{"compound": "In2O3 with an amorphous structure", "system": "O atom (bonded to 4 In at 2.12 to 2.52 Å), defect-free, quenched sample 7", "method": "r²SCAN", "remark": "such values missed their lab check; a learned potential made the glass", "quadrupole coupling C_Q of ¹⁷O [MHz]": -3.56, "field-gradient asymmetry η": 0.66}
{"compound": "a-InGaZnO4 model prepared by cooling at 3 K/ps", "system": "In atom (bonded to 5 O; 3.59 Å from the defect) at an O vacancy holding one H (charge -1; as H on metal; the missing O was bonded to 2 In and 1 Zn; nearest metals In at 1.8 Å, In at 1.9 Å, Zn at 2.2 Å, Ga at 3.3 Å and Zn at 3.5 Å)", "method": "r²SCAN", "remark": "not checked against measurements; a learned potential made the glass; it may ionize in a larger cell; metals trap two of the electrons, and in HSE06 such forms are almost never as stable as charge +1; without the cell's charged background, about 0.2 eV higher per unit of positive charge; with the core hole its sign may differ", "initial-state In 1s binding-energy shift (relative to its element's mean in the defect-free film) [eV]": -0.47, "initial-state In 1s binding-energy shift (relative to the same atom without the defect) [eV]": -0.23}
{"compound": "amorphous InGaO_x (In/Ga = 2/1)", "system": "O atom (neighbours Ga at 1.81 Å (which has 4 O), In at 2.13 Å (5 O), In at 2.15 Å (7 O); 2.25 Å from the defect) at an O vacancy (charge +2; the missing O was bonded to 2 In and 2 Ga; nearest metals Ga at 2.2 Å, In at 2.6 Å, In at 2.7 Å, Ga at 2.7 Å and Ga at 3.4 Å)", "method": "LAK with a full core hole on r²SCAN geometries", "remark": "such values missed their lab check; a learned potential made the glass", "shift of the onset of the O K-edge absorption (relative to the same atom without the defect) [eV]": -0.06, "shift of the centroid of the O K-edge absorption (relative to the same atom without the defect) [eV]": -0.49}
{"compound": "Si(001)-(2×1):H surface (termination intact outside the sites involved)", "system": "band of the bend of GeH bonded to three Si (2 modes per cell) at the reacting site after the step H2O(g) → OH* + H* (at the two atoms of one dimer (bare Si and bare Ge)), 2.4 nm² cell", "method": "r²SCAN+rVV10", "remark": "not checked against measurements; the product may have lower forms", "infrared intensity (per cell, field normal to the surface) [km/mol]": 0.7}
{"compound": "α-cristobalite SiO2(101) slab bearing 4.9 single silanols (≡Si-OH) per square nanometer of surface", "system": "band of the symmetric B-Cl stretch of Cl bonded to B (mixed with the skeletal bend at B bonded to two Cl and O; motion of the slab's own bonds; one mode per cell) at the reacting site after the step O-H* + BCl3 → O-BCl2* + HCl, 1.6 nm² cell", "method": "rev-vdW-DF2", "remark": "such values missed their lab check in r2SCAN+rVV10; the product may have lower forms; less sure, as it couples to atoms that were held", "harmonic wavenumber [cm-1]": 513}
{"compound": "a-InGaZnO (In:Ga:Zn = 2:3:1)", "system": "O atom (bonded to 3 In and 1 Ga; to 2 In and 1 Ga without the defect; 3.55 Å from the defect) at interstitial H (charge -1; as a hydroxyl; nearest metals Ga at 2.3 Å, In at 2.8 Å, In at 2.8 Å, In at 2.9 Å and Ga at 2.9 Å)", "method": "HSE06 on r²SCAN geometries", "remark": "such values missed their lab check; a learned potential made the glass; metals trap two of the electrons, and in HSE06 such forms are almost never as stable as charge +1; includes a lasting rearrangement of the glass", "quadrupole coupling C_Q of ¹⁷O [MHz]": 2.02}
{"compound": "β-ZrF4(100)", "system": "reaction Zr(tfac)2* + F* + Htfac(g) → Zr(tfac)3* + HF(g) (tfac = trifluoroacetylacetonate) at a top Zr atom (originally bonded to 6 F), 1.54 nm² cell", "method": "RPBE//r²SCAN+rVV10", "remark": "not checked against measurements; a state may be metastable; crowded by its periodic images", "reaction energy of the ligand's uptake [eV]": 2.25}
{"compound": "gas-phase dissociative electron attachment e⁻ + W(O)Et4 → WEt4 + O⁻", "method": "PBE0-D3(BJ)//ωB97X-D3(BJ)", "remark": "not checked against measurements", "thermochemical threshold energy at 0 K [eV]": 4.88}
{"compound": "adsorbate-free GaP(110)", "system": "reaction H2Se(g) → SeH* + H* (dissociative adsorption; SeH goes to the Ga atom and H to the P atom) at two bonded surface atoms (bare Ga and bare P), 1.25 nm² cell", "method": "r²SCAN+rVV10", "zero-point correction to the activation barrier (from the adsorbed state) [eV]": -0.07, "zero-point correction to the transition-state energy (relative to the separated reactants) [eV]": -0.02, "zero-point correction to the adsorption energy before reaction [eV]": 0.04, "zero-point correction to the reaction energy (from the separated reactants to the product) [eV]": 0.07}
{"compound": "gaseous Zr(CH3N(CH3)NH)F3", "method": "ωB97X-D3(BJ)", "dipole moment [D]": 5.10}
{"compound": "Se on the N site of a two-Si-coordinated N dangling bond near the interface of Si3N4 on the polar surfaces of GaN", "system": "5.4 Å into the amorphous Si3N4 from interface 1, the Ga face, (0001), of GaN against Si3N4", "method": "r²SCAN", "remark": "one site in one model; shallow levels aren't counted; the defect moves or rebonds away from this site", "stable charge with the Fermi level at the VBM of GaN [e]": 2, "stable charge with the Fermi level at the CBM of GaN [e]": 0.00}
{"compound": "amorphous-phase Al2SiO5", "system": "reaction Al-O + HBr → Al-Br + H-O of one molecule with one Al-O bond, at one 2.09 Å bond picked for a low transition state, with the attacked Al bonded to 5 O, and the leaving O to 1 Si and 2 Al at angles of 92° and 132° to the bond", "method": "r²SCAN on r²SCAN+rVV10 geometries", "remark": "barely checked against measurements; a learned potential made the glass; probably about 0.2 eV too low, to judge by coupled cluster on molecules; the search is unsure in glasses with a metal", "transition-state energy (relative to the free gas and the empty glass) [eV]": 0.50, "activation barrier (from the molecule's lowest state beside the bond) [eV]": 0.74}
{"compound": "O vacancy with added H and Cl near the interface of Si4O5N2 on Si(001)", "system": "0.3 Å into the amorphous Si4O5N2 from interface 1", "method": "r²SCAN", "remark": "one site in one model; its depth differs with its charge; this method missed its lab check", "Si-H bond length (charge state 0) [Å]": 1.472, "harmonic Si-H stretch wavenumber (charge state 0) [cm-1]": 2303, "anharmonic Si-H stretch wavenumber (charge state 0) [cm-1]": 2243, "harmonic Si-D stretch wavenumber (charge state 0) [cm-1]": 1657, "anharmonic Si-D stretch wavenumber (charge state 0) [cm-1]": 1626}
{"compound": "adsorbed H atom on the Si-terminated tetragonal WSi2(112) surface precovered with 12.1 Si atoms/nm²", "system": "1.24 nm² cell", "method": "RPBE//rev-vdW-DF2", "remark": "the same calculation in rev-vdW-DF2 missed its lab check on clean surfaces; the surface itself rearranges", "formation energy (against H2(g)) [eV]": -0.18, "change in adsorption energy from the clean surface (positive if weaker) [eV]": 0.35}
{"compound": "β-Ga2O3(010) terminated by 5.8 singly coordinated and 5.8 bridging OH per nm²", "system": "reaction O-H* + ZnEt2 → O-ZnEt* + C2H6 (first ligand exchange), 1.37 nm² cell", "method": "r²SCAN+rVV10", "remark": "not checked against measurements", "adsorption energy before reaction (negative if bound) [eV]": -1.03, "reaction energy (from the separated reactants to the separated products) [eV]": -2.15, "reaction energy (from the separated reactants to the separated products, at the best site found) [eV]": -2.23, "reaction energy (from the separated reactants to the adsorbed products, before desorption) [eV]": -2.52, "desorption energy of the gaseous product [eV]": 0.37}
{"compound": "α-Ga2O3:Nb (R-3c) with Nb_Ga on 6.25% of Ga sites, 2.6×10²¹ cm⁻³", "system": "periodic array of neutral dopants, at the undoped r2SCAN lattice", "method": "r²SCAN", "remark": "the same calculation in HSE06 missed its lab check; dopant states pin the Fermi level, so the carrier count is an estimate", "change from spin-orbit coupling in the optical effective mass (undoped host with as many electrons in rigid bands) [%]": 0.0}
{"compound": "clean (001) surface of germanium with 2×1 periodicity", "system": "reaction SiCl4(g) → SiCl3* + Cl* (dissociative adsorption; the two halves go to neighbouring atoms of two dimers in one row) at whichever two nearby dimer atoms give the lowest path (bare Ge and bare Ge), 2.56 nm² cell", "method": "r²SCAN+rVV10", "zero-point correction to the activation barrier (from the adsorbed state) [eV]": -0.02, "zero-point correction to the transition-state energy (relative to the separated reactants) [eV]": -0.01, "zero-point correction to the adsorption energy before reaction [eV]": 0.01, "zero-point correction to the reaction energy (from the separated reactants to the product) [eV]": 0.01}
{"compound": "β-silicon nitride", "system": "silicon–magnesium defect pair (Si(N)–Mg(Si)), charge -2, spin 1/2, on the N site with 3 Si at a mean 1.74 Å, about Cs symmetry, nucleus: N with 3 Si at 1.69 to 1.78 Å, 2.83 Å from the atom with the most spin, mean of 2 alike", "method": "PBEsol on HSE06 geometries", "isotropic ¹⁴N hyperfine coupling a [MHz]": 22.9, "axial ¹⁴N hyperfine coupling b (A∥ = a + 2b) [MHz]": 2.86, "quadrupole coupling eQVzz/h of ¹⁴N [MHz]": -2.14, "net spin on the atom (in its Voronoi cell) [electrons]": 0.062}
{"compound": "the reaction MoCp2Cl2(g) + 10/3 O3(g) → Mo(s) + Cl2(g) + 10 CO(g) + 5 H2(g)", "method": "rev-vdW-DF2", "remark": "this method missed its lab check, putting depositions too far uphill", "electronic reaction energy [eV]": -10.19, "reaction free energy with each gas at 1 bar (200 °C) [eV]": -19.88, "reaction free energy with each gas at 1 bar (300 °C) [eV]": -21.61, "reaction free energy with each gas at 1 bar (400 °C) [eV]": -23.34}
{"compound": "hexagonal La2O3", "space_group": "P-3m1", "system": "Cr on La's site, net spin 1 μB at charge +4 and 0 μB at charge +3", "method": "HSE", "remark": "an unsure charge correction; the host also self-traps holes; such barriers missed their lab check, and real ones can be far lower", "classical capture barrier from the configuration-coordinate curves (hole capture at charge +3) [eV]": 0.13}
{"compound": "bare Cu(111)", "system": "band of the antisymmetric N-C stretch of CH3 bonded to N (mixed with the rock of CH3 bonded to N; the lower in wavenumber of 2 such; one mode per cell) at the reacting site after the step SiMe3(NMe2) → SiMe3* + NMe2*, 0.9 nm² cell", "method": "r²SCAN+rVV10", "remark": "such values missed their lab check in r2SCAN+rVV10; the product may have lower forms", "harmonic wavenumber [cm-1]": 1038, "harmonic wavenumber with D in place of H [cm-1]": 812}
{"compound": "NbSi2", "space_group": "P6222", "system": "Li on Nb's site", "method": "PBEsol on r²SCAN geometries", "remark": "not checked against measurements", "solution energy (against bulk Li and bulk Nb) [eV]": 2.51}
{"compound": "atomic silicon on η2-CuAl(001) with Al/Cu termination, b < c < a axis convention", "system": "1.23 nm² cell", "method": "rev-vdW-DF2", "remark": "at best metastable in rev-vdW-DF2", "work function (16.2 per nm²) [eV]": 4.66, "mean Bader charge per adsorbate (16.2 per nm²) [e]": -0.21, "work function (17.0 per nm²) [eV]": 4.65, "mean Bader charge per adsorbate (17.0 per nm²) [e]": -0.21}
{"compound": "Zr single atom + V_S(top) + V_S(bottom), nearest pair, in free-standing 1T-TiS2 monolayer", "system": "where it lands", "method": "r²SCAN+rVV10", "remark": "this method missed its lab check", "distance from the sheet's mid-plane [Å]": 2.14}
{"compound": "indium phosphide", "system": "indium self-interstitial, in its lowest form at each charge", "method": "r²SCAN", "transition level above valence band (+3/+2) [eV]": 0.34, "pressure coefficient of the transition level's height above the valence band (+3/+2) [meV/GPa]": -12, "pressure coefficient of the transition level's depth below the conduction band (+3/+2) [meV/GPa]": 98}
{"compound": "the aqueous cleavage of the Si-Si bond of Si(OH)3-SiH2F (a cluster model of silicon) by HF2⁻", "system": "3 further explicit waters, etchant at 1 mol/L, associative path", "method": "ωB97M-V/C-PCM//B3LYP-D4", "remark": "this method missed its lab check", "Gibbs energy of the reactant complex relative to the separated reactants (25 °C) [kJ/mol]": 7.5, "Gibbs energy of the first transition state relative to the separated reactants (Si-F forms, 25 °C) [kJ/mol]": 40.6, "Gibbs energy of the first intermediate relative to the separated reactants (adduct, 25 °C) [kJ/mol]": 17.6, "Gibbs energy of the second transition state relative to the separated reactants (Si-Si breaks, 25 °C) [kJ/mol]": 53.6, "Gibbs energy of the second intermediate relative to the separated reactants (with the bond broken and a new group on the center, 25 °C) [kJ/mol]": 27.9, "Gibbs energy of the third transition state relative to the separated reactants (H transfer, 25 °C) [kJ/mol]": 35.5}
{"compound": "clean (100) facet of TiN", "system": "ordered monolayer of C6H6O (R-OH → RO* + ½ H2, R = phenyl), 4.48 molecules per nm², 2 per cell", "method": "BEEF-vdW on rev-vdW-DF2 geometries", "remark": "this kind of calculation missed its lab check; such changes were mostly too negative", "change in work function on coating [eV]": 0.92}
{"compound": "a-InGaZnO (In:Ga:Zn = 2:1:1)", "system": "O atom (bonded to 2 In and 2 Ga; 3.24 Å from the defect) at an O vacancy holding one H (charge -1; as H on metal; the missing O was bonded to 1 In, 2 Ga and 1 Zn; nearest metals Ga at 1.6 Å, Ga at 1.6 Å, Zn at 2.1 Å, In at 2.1 Å and In at 3.7 Å)", "method": "HSE06 on r²SCAN geometries", "remark": "such values missed their lab check; a learned potential made the glass; it may ionize in a larger cell; metals trap two of the electrons, and in HSE06 such forms are almost never as stable as charge +1; the sign means little, as η is near 1", "quadrupole coupling C_Q of ¹⁷O [MHz]": 2.08}
{"compound": "uncovered (110) face of tantalum", "system": "surface Ta atom (bonded to 10 Ta, and to 2 Cl of the adsorbate; 0.1 Å above the adsorbate-free surface's top heavy atom) beside reacted Si2Cl6 (split into ClSi (on Ta), 5 × Cl (on Ta) and Si (on Ta)), coverage 0.81 per nm²", "method": "r²SCAN on r²SCAN+rVV10 geometries", "remark": "other products may be lower", "Bader charge of Ta (ground state) [e]": 0.38, "Bader charge of Ta (with the core hole, counting its charge) [e]": -0.31}
{"compound": "ligand exchange Hf(N(CH3)2)4 + SiH(CH3)3 → HfH(N(CH3)2)3 + Si(CH3)3(N(CH3)2) in the gas phase", "method": "ωB97X-D3(BJ)", "activation entropy at 298 K and 1 bar (from separated reactants, singlet path) [J/(mol K)]": -231.2, "zero-point contribution to the activation enthalpy (from separated reactants, singlet path) [kJ/mol]": 14.8}
{"compound": "ruthenium aluminide", "space_group": "Pm-3m, No. 221", "system": "niobium diffusion by exchange with a vacancy, on Al's site, paired with a vacancy of Al", "method": "RPBE on r²SCAN geometries", "remark": "the same calculation in r2SCAN missed its lab check; the vacancy wasn't relaxed in its final electronic state", "activation energy of diffusion at a fixed vacancy concentration [eV]": 3.44}
{"compound": "hydroxylated monoclinic HfO2(-111), with 2.3 terminal OH and 2.3 bridging OH per nm²", "system": "Zn atom (bonded to 2 O of the surface) of the adsorbed product of the step O-H* + O-ZnEt* → (O)2Zn* + C2H6 (earlier: ZnEt2 binds at O-H and loses Et as C2H6), coverage 0.76 per nm²", "method": "PBEsol ΔSCF on r²SCAN+rVV10 geometries", "remark": "not checked against measurements; the product may have lower forms", "core-level Zn 2p3/2 binding-energy shift (relative to Zn bonded to 2 C in gaseous ZnEt2) [eV]": -0.52}